Calculated properties

We ran MACE-MPA-0 (machine-learned potential) on Be at the B position (Be_B) in calcite-type GaBO₃ (1 in every 8 substituted) and found that its substitution energy is 1.63 eV.